Within r²SCAN, MnNi12Zn3 (P4/mmm) is found to have a net magnetization of 0.61 T and a spin polarisation at the Fermi level of -46 %.
Within r²SCAN, Hf3GaC (Cmcm) is found to have a Hf 5d projected DOS at the Fermi level (states/eV per Hf atom) of 0.65, a Ga 4s projected DOS at the Fermi level (states/eV per Ga atom) of 0.016, a Ga 4p projected DOS at the Fermi level (states/eV per Ga atom) of 0.19 and a C 2p projected DOS at the Fermi level (states/eV per C atom) of 0.068.
Within r2SCAN+U, TlPb2PuBr8 (P2/m) is found to have an energy above hull (E_hull) of 43 meV atom⁻¹ and a mass per unit volume of 5.45 g/cc.
Ga2SiSe (I-42d) was studied in r²SCAN, where its in-plane (ab) electron effective mass equals 0.25 m_0 and its electron effective mass m_e* along the c direction equals 0.21 m_0.
Within HSE, C6H18F4GeP2 (P21/c) is found to have a theoretical E_g (direct) of 6.96 eV and a theoretical fundamental gap including spin–orbit effects of 6.85 eV.
Within r²SCAN, LiSr2Si3 (Fddd) is found to have a stiffness coefficient c11 of 118 GPa, a stiffness coefficient c12 of 25.1 GPa, a stiffness coefficient c13 of 19.3 GPa, a stiffness coefficient c22 of 115 GPa, a stiffness coefficient c23 of 19.3 GPa and a stiffness coefficient c33 of 77.6 GPa.
Within r2SCAN+rVV10, Ba8P5Se (I-4) is found to have a shear modulus μ of 18.5 GPa, an elastic modulus (E) of 47.5 GPa, a Poisson ratio of 0.29, a mass per unit volume of 4.78 g/cc, a modulus of hydrostatic compression of 36.8 GPa and a universal anisotropic index of 0.40.
MgTi4O8 (P1) was studied in HSE, where its theoretical E_g (direct) equals 1.57 eV.
Within r²SCAN, YAu5 (F-43m) is found to have an enthalpy of formation of -0.47 eV per atom.
Within HSE, AcNiPuS4 (P-1) is found to have a theoretical E_g (direct) of 1.31 eV.
Within HSE, PbCuTe2O7 (Pbcm) is found to have a max abs(m) in Cu atomic spheres of 0.75 μB.
Within r²SCAN, Ca2NiPt3As4 (P-4m2) is found to have a bulk resistivity times mean free path along the axis where the product is largest of 27.1 ×10⁻¹⁶ Ω m².